{"compound": "VRu₃", "system": "film with its surfaces parallel to the (111) planes, ~9 Å thick, outermost Ru replaced by Ir", "method": "PBEsol", "avg. NN distance rNN [angstrom]": 2.522, "thickness between the outermost atoms [angstrom]": 6.451, "first-neighbor distance from a substitutional site to the film's host atoms [angstrom]": 2.534}
{"compound": "Ca₄ZrPd₅", "space_group": "P4/mmm", "method": "PET-MAD-S 1.6 (machine-learned potential)", "formation enthalpy [eV atom⁻¹]": -0.7}
{"compound": "Pt2Ni3B2", "space_group": "C2/m", "method": "PET-OMat-S (machine-learned potential)", "formation enthalpy [eV atom⁻¹]": -0.2}
{"compound": "CrP₄", "system": "film with its surfaces parallel to the (001) planes, ~11 Å thick, outermost P replaced by Sb", "method": "LDA", "density of states N(E) averaged over approximately EF ± 0.2 eV [states/eV per atom]": 0.509}
{"compound": "Ti₃V₂Mo", "space_group": "Cmmm", "method": "HSE06", "remark": "not the ground state; doubtful", "calculated E_gap [eV]": 0.0}
{"compound": "hcp Co", "space_group": "P6₃/mmc", "system": "(0001)-oriented surface, 9.9 Å thin film", "method": "HSE06", "remark": "doubtful: it includes the strain energy of another functional's geometry", "specific surface energy [J/m^2]": 1.2, "lab value": "Co (β (HCP), P63/mmc): mean surface energy = 2.1 J/m²"}
{"compound": "Cu₂ZnIn₂S₅", "space_group": "P1", "system": "Si on the In site (Si_In) (site 1 of 2), 1 in every 8 substituted", "method": "r²SCAN", "substitutional energy [eV]": 1.5}
{"compound": "ZrCo₂Zn", "space_group": "Fm-3m", "system": "neutral Co antisite on the Zr site (Co_Zr), periodic cell with 32 atoms", "method": "PBEsol", "remark": "doubtful: two programs disagree under PBEsol", "net μ_spin per cell [μ_B]": 3.529}